isolated slab with 6 metal-atom layers built from bulk P21/c Hf₀.₅Zr₀.₅O₂ in the (001) orientation, Hf and Zr in alternate planes, 2×1 cell, bare, doped with 1 Zn for Hf and 1 O vacancy per 53 Å² cell, dopants in the second cation layer at the face with the lower vacuum level before doping
functional: LDA on r2SCAN+rVV10 geometries
remark: the same calculation in r2SCAN+rVV10 missed its lab check
segregation energy from the film's middle (negative if favorable): -0.710 eV per Zn

isolated slab of 6 cation layers cleaved from bulk rutile SnO₂ (P42/mnm) along the (110) plane, 2×1 cell, bare, doped with 1 Zn for Sn and 1 O vacancy per 43 Å² cell, dopants in the outermost cation layer
functional: LDA on r2SCAN+rVV10 geometries
remark: the same calculation in r2SCAN+rVV10 missed its lab check
segregation energy from the film's middle (negative if favorable): -1.668 eV per Zn